crystal, symmetry, system, functional, remark, result
ordered Ba0.5Sr0.5RuO3, #121, "Sb_Ru, 1 in 6", optB88-vdW, -, density of states within about 0.4 eV of the Fermi level 0.547 states/eV per atom; spin polarisation near the Fermi level -6.34 %; net spin moment of the cell 6.076 μB; largest spin moment on one atom 0.958 μB
HfNi2Si2, #139, "Mo_Ni, 1 in 10", DFT-PBEsol, -, density of states within about 0.4 eV of the Fermi level 0.555 states/eV per atom
MgLa2Sn9, #123, "V_Sn^{0} (site 1 of 4), 24-atom cell", DFT-PBEsol, doubtful, density of states within about 0.4 eV of the Fermi level 0.565 states/eV per atom
D03 triiron aluminide, -, "Zr_Al, 1 in 8", DFT-r2SCAN, -, density of states within about 0.4 eV of the Fermi level 0.714 states/eV per atom; spin polarisation near the Fermi level -49.45 %; net spin moment of the cell 59.26 μB; largest spin moment on one atom 2.734 μB
Ca2Ni3CuSi2, P3m1, "neutral Si-on-Cu antisite, 32-atom cell", HISS, -, density of states within about 0.4 eV of the Fermi level 0.316 states/eV per atom
Sc3RhPt3, #148, "Zr_Sc, 16.7% Zr", DFT-HSE06, -, density of states within about 0.4 eV of the Fermi level 0.397 states/eV per atom
Nb3Mo2Co, #123, -, DFT-PBEsol, -, density of states within about 0.4 eV of the Fermi level 0.916 states/eV per atom
Ba2IrCuO6, #87, -, optPBE-vdW, "not the ground state; doubtful: the run may have ended in a false, metastable or unconverged electronic or spin state", density of states within about 0.4 eV of the Fermi level 0.879 states/eV per atom; largest spin moment on one atom 0.001 μB
TaPt2Se4STe, #8, -, DFT (LDA), -, density of states within about 0.4 eV of the Fermi level 0.355 states/eV per atom
Sc4PdGa3, #123, "Sc_Ga^{0} (site 2 of 2), 32-atom cell", HSE03, -, density of states within about 0.4 eV of the Fermi level 0.569 states/eV per atom
ordered Ba0.5Ca0.5, #166, "Sr_Ca, 1 in 16", DFT-HSE06, -, density of states within about 0.4 eV of the Fermi level 1.195 states/eV per atom
W2B3, #44, -, N12, -, density of states within about 0.4 eV of the Fermi level 0.290 states/eV per atom
ordered CaIn0.5Ga0.5P, #99, -, DFT-HSE06, -, density of states within about 0.4 eV of the Fermi level 0.193 states/eV per atom
Mg3Y3PdGa2, #157, "La_Y, 1 in 9", DFT-HSE06, -, density of states within about 0.4 eV of the Fermi level 0.570 states/eV per atom
Pt4Cu3Al, #12, "Co_Pt, 1 in 16", DFT-HSE06, doubtful: the cell isn't fully relaxed, density of states within about 0.4 eV of the Fermi level 0.264 states/eV per atom; spin polarisation near the Fermi level -5.08 %; net spin moment of the cell 2.837 μB; largest spin moment on one atom 2.522 μB
Nb5Cr, #65, -, DFT-r2SCAN, -, density of states within about 0.4 eV of the Fermi level 1.213 states/eV per atom
BaPd2Al, #166, "V_Pd^{0}, 52-atom cell", DFT-PBEsol, -, density of states within about 0.4 eV of the Fermi level 0.477 states/eV per atom
HfNb5C4, #2, "V_C^{0} (next to 2 Hf and 4 Nb), 30-atom cell", r2SCAN-L, -, density of states within about 0.4 eV of the Fermi level 0.513 states/eV per atom
Ti2Rh, #139, "Lu_Rh, 1 in 9", DFT-r2SCAN, -, density of states within about 0.4 eV of the Fermi level 0.829 states/eV per atom
Zr3MoRh2, #123, "V_Mo^{0}, 24-atom cell", SCAN, -, density of states within about 0.4 eV of the Fermi level 0.700 states/eV per atom
ZrMo2VS8, #44, "In_Mo, 1 in 4", r2SCAN+D3(BJ), -, density of states within about 0.4 eV of the Fermi level 0.433 states/eV per atom; spin polarisation near the Fermi level 28.77 %; net spin moment of the cell 2.039 μB; largest spin moment on one atom 1.073 μB
Y6Si2AsTe3, #2, "V_Y^{0} (next to 3 Si and 3 Te), 36-atom cell", DFT-HSE06, -, density of states within about 0.4 eV of the Fermi level 0.181 states/eV per atom
Zr6NbMoC8, C2/m, "neutral Nb-on-Zr antisite (site 3 of 3), 48-atom cell", r2SCAN+SOC, -, density of states within about 0.4 eV of the Fermi level 0.240 states/eV per atom
ordered Ge1.5Si5.5C, #1, "V_Si^{0} (site 6 of 11), 32-atom cell", DFT-PBEsol, doubtful: it relaxed to a cell whose proportions differ from the given one's by over 8%, density of states within about 0.4 eV of the Fermi level 0.187 states/eV per atom
SrHf3N4, #194, -, MS0, -, density of states within about 0.4 eV of the Fermi level 0.239 states/eV per atom
ScZr2Zn3, #123, -, DFT-r2SCAN, -, density of states within about 0.4 eV of the Fermi level 0.690 states/eV per atom
MgMnSn, #129, "Cd_Mg, 1 in 8", HSEsol, -, density of states within about 0.4 eV of the Fermi level 0.279 states/eV per atom; spin polarisation near the Fermi level -19.31 %; net spin moment of the cell 33.38 μB; largest spin moment on one atom 4.340 μB
Ca3Cu2Ga9, #71, -, r2SCAN+SOC, -, density of states within about 0.4 eV of the Fermi level 0.240 states/eV per atom
Bi2Te3-type indium(III) telluride, #166, -, DFT-HSE06, -, density of states within about 0.4 eV of the Fermi level 0.222 states/eV per atom
ordered Ta0.25Nb0.75W, #47, -, optB86b-vdW, -, density of states within about 0.4 eV of the Fermi level 0.729 states/eV per atom
ordered LaIr2Sn1.5Ge0.5, #115, "V_Ir^{0} (site 3 of 3), 30-atom cell", r2SCAN+SOC, -, density of states within about 0.4 eV of the Fermi level 0.512 states/eV per atom
TaRu3IrCo3, #115, "V_Ir^{0}, 32-atom cell", DFT (LDA), -, density of states within about 0.4 eV of the Fermi level 1.305 states/eV per atom